Calculated properties

| Compound | Symmetry | Method | Remark | Net magnetic moment [μB/atom] |
|---|---|---|---|---|
| Dy2InTe | Cmcm | r2SCAN+rVV10 | 4f moments left out | 0.00 |
| V4W3 | I4/mmm | DFT-r2SCAN | - | 0.00 |
| Zr4SnC2 | Cmcm | DFT-r2SCAN | - | 0.00 |
| Al7Ta16SbO48 | Fmmm | DFT-r2SCAN | the magnetic order is undecided | 0.03 |
| hafnium lead carbide MAX phase | - | r2SCAN+rVV10 | - | 0.00 |
| In16BiAs15 | I-43m | HSEsol | - | 0.00 |
| β-osmium tetraphosphide | P-1 | DFT-HSE06 | - | 0.00 |
| Mn7ZnN2 | P4/mmm | r2SCAN+rVV10 | the magnetic order is undecided | 1.15 |
| AgCd2AlS4 | Pmn21 | r2SCAN+rVV10 | - | 0.00 |
| Sc4Ni3Ga | R-3m | DFT-r2SCAN | - | 0.00 |
| GdRu2Si | Cmcm | DFT-r2SCAN | the magnetic order is undecided | 1.68 |
| TiNbFe4 | P-3m1 | DFT-PBEsol | the magnetic order is undecided | 0.00 |
| MgInGaS4 | P4122 | r2SCAN+rVV10 | - | 0.00 |
| La4Ir2Cl | R-3m | DFT-r2SCAN | - | 0.00 |
| Zr3TiO8 | Fmm2 | DFT-r2SCAN | - | 0.00 |
| Ti7Nb8SnC16 | P-1 | DFT-r2SCAN | - | 0.00 |
| Ca4Zn3Si | Pmm2 | DFT-PBEsol | - | 0.00 |
| ordered Mg0.0625Cd0.9375Se | Im-3m | B3LYP | - | 0.00 |
| HgCdOSe | Pca21 | HSEsol | - | 0.00 |
| Ni16Sn15AsO48 | R3 | r2SCAN+U | the magnetic order is undecided | 0.00 |
| YInSe3 | Pnma | r2SCAN+rVV10 | - | 0.00 |
| Ca2PO3N | Pnma | DFT-HSE06 | - | 0.00 |
| ordered HfAs0.5P0.5 | P63/mmc | DFT-r2SCAN | - | 0.00 |
| Pb15ZnZr16O48 | Imm2 | DFT-HSE06 | - | 0.00 |